Calculations on the reaction Al(tfac)* + F* + Htfac(g) → Al(tfac)2* + HF(g) (tfac = trifluoroacetylacetonate) at a top Al atom (originally bonded to 5 F) on alpha-AlF$_3$ (01$\bar{1}$2), 5-fold coordinated site (1.92 nm² surface cell) with RPBE//r²SCAN+rVV10 (remark: not checked against measurements; a state may be metastable) yield a ligand uptake energy (negative = exothermic) of 2.11 eV.
Calculations on the reaction Zr(dmae)2* + F* + Hdmae(g) → Zr(dmae)3* + HF(g) (dmae = 2-dimethylaminoethoxide) at a top Zr atom (originally bonded to 6 F) on β-ZrF4(100) (1.54 nm² cell) with RPBE//r²SCAN+rVV10 (remark: not checked against measurements; a state may be metastable) yield a ligand uptake energy (negative = exothermic) of 2.14 eV.
With ωB97M-V//r²SCAN+rVV10, we obtain for the reaction ZrCl2* + F* + SiCl4(g) → ZrCl3* + SiFCl3(g) at a top Zr atom (originally bonded to 6 F; already out on the surface, 6.4 Å from its lattice site) on F-covered monoclinic ZrO$_2$($\bar{1}$11), 18.0 F atoms/nm² (rebuilt surface, 1.33 nm² simulation cell) (remark: not checked against measurements; the surface has many rebuilt forms, and lower ones may exist; the surface is metastable, as it has a lower form) a ligand uptake energy (negative = exothermic) of -0.26 eV.
Calculations on the reaction Al(SCH3)2* + CH3SH(g) → Al(SCH3)3* + H* (on O) at a top Al atom (originally bonded to 3 O) on bare alpha-Al$_2$O$_3$(0001) (1.37 nm² surface cell) with r²SCAN+rVV10 (remark: not checked against measurements) yield a ligand uptake energy (negative = exothermic) of -2.64 eV.
Calculations on the reaction Ga* + F* + SiH4(g) → GaH* + SiH3F(g) at a top Ga atom (originally bonded to 5 F) on GaF$_3$(01$\bar{1}$2) (5-fold-coordinated site) (2.01 nm² surface cell) with r²SCAN+rVV10 (remark: not checked against measurements; a state may be metastable) yield a ligand uptake energy (negative = exothermic) of 0.22 eV.
Calculations on the reaction GaBr* + F* + HBr(g) → GaBr2* + HF(g) at a top Ga atom (originally bonded to 3 N and 3 F) on GaN(0001), with three F for every four top Ga atoms (1.40 nm² cell) with HSE06-D3(BJ)//r²SCAN+rVV10 (remark: not checked against measurements; a state may be metastable; the polar slab has an unscreened field) yield a ligand uptake energy (negative = exothermic) of -0.82 eV.